Compound & Case & Functional & Remark & Result \\
\hline
amorphous Si3N4 with 4.3 NH2 and 4.3 NH per nm² & methoxo(methyl)bis(methylcyclopentadienyl)hafnium adsorbed on a full inhibitor layer of acetic acid (bound by AcOH + NH2* → C2H3O2* + NH3; 4.3 per nm²), 1.16 nm² cell & transition-state theory on r2SCAN+rVV10 & not checked against measurements; one patch of a glass that a learned potential made; the slab has a lower form; with estimated vibrations & activation energy for molecular desorption from the Arrhenius equation at 250 °C 0.74 eV; log10(ν_des / s⁻¹) for desorption of the intact molecule at 250 °C 18.8; log10 of the molecular desorption rate constant in s⁻¹ at 150 °C 9.9; log10 of the molecular desorption rate constant in s⁻¹ at 250 °C 11.6; log10 of the molecular desorption rate constant in s⁻¹ at 350 °C 12.7 \\
N at the Σ3 (112)[1-10] symmetric tilt grain boundary of bcc W & areal solute density 1/0.74 nm⁻² & r2SCAN & only its sign was checked against measurements & Rice-Wang change in cleavage work per impurity atom (negative when embrittling), impurity left in place on cleavage -1.20 eV; solute-induced change in work of separation, without solute migration to a more stable surface site -0.26 J/m² \\
entrance-channel complex of the gas-phase MoCl5 + Si(NH2)4 → Mo(NH2)Cl4 + SiCl(NH2)3 reaction & doublet; second reactant: a molecular model of an amino group; surface modeled: silicon nitride & ωB97X-D3(BJ) & - & Si–Cl separation for the bond created by the reaction 3.36 Å; Si-Cl Mayer bond order (bond formed by the reaction) 0.05 \\
amorphous In-Ga oxide (In:Ga = 2:1) & O atom (neighbours Ga at 1.83 Å (which has 4 O), Ga at 1.96 Å (6 O), In at 2.16 Å (6 O)), defect-free, quenched sample 2 & HSE06 ΔSCF on r2SCAN geometries & not checked against measurements; a learned potential made the glass & O 1s XPS binding energy shift vs. the mean over O atoms in the defect-free film 0.61 eV \\